First-principles data

We ran DFT-PBEsol on a (100) slab of monoclinic HfScB4 in C2/m, monoclinic and found that its surface energy γ is 3.0 J/m2.
When the (110) surface of Sc6Au5 in Immm is calculated with DFT (r2SCAN), the surface energy γ is 1.2 J/m2.
We ran DFT-PBEsol on a (110) slab of tetragonal Tc5Si3 in I4/mcm, tetragonal and found that its surface energy γ is 2.5 J/m2.
We ran DFT (r2SCAN) on a (101) slab of tetragonal BaSbO3 in I4/m, tetragonal (remark: may be polar) and found that its surface energy γ is 0.7 J/m2.
We ran DFT (r2SCAN) on the (112) surface of ZnGaAlSiN4 in I-4 (remark: may be polar) and found that its surface energy γ is 3.0 J/m2.
We ran DFT (r2SCAN) on a (010) slab of triclinic Al10NiMgTl2F36 in P-1, triclinic (remark: may be polar) and found that its surface energy γ is 0.8 J/m2.
When a (111) slab of monoclinic Ge5S18 in P2, monoclinic is calculated with r2SCAN+rVV10, the surface energy γ is 0.3 J/m2.
When a (111) slab of tetragonal Pb2Nd2Ca4CO in P4/mmm, tetragonal is calculated with DFT (r2SCAN), the surface energy γ is 1.0 J/m2.
When the (20-1) surface of Y4Zr3O12 in P-1 is calculated with DFT (r2SCAN), the surface energy γ is 1.2 J/m2.
We ran DFT (r2SCAN) on a (001) slab of orthorhombic NbSc2C3 in Immm, orthorhombic and found that its surface energy γ is 1.5 J/m2.
We ran DFT (r2SCAN) on the (121) surface of MgScCrS4 in Imma (remark: may be polar) and found that its surface energy γ is 0.8 J/m2.
We ran DFT-PBEsol on a (10-11) slab of hexagonal NH4Ga3F9 in P63mc, hexagonal (remark: perhaps lowered by a distortion) and found that its surface energy γ is 0.1 J/m2.